Calculated properties

r2SCAN meta-GGA predicts that Ca2H3AsO6 (space group P-62m) (remark: doubtful: two programs disagree under PBEsol) has a mean bond length between the As site and its 3 nearest neighbours of 1.626 Å.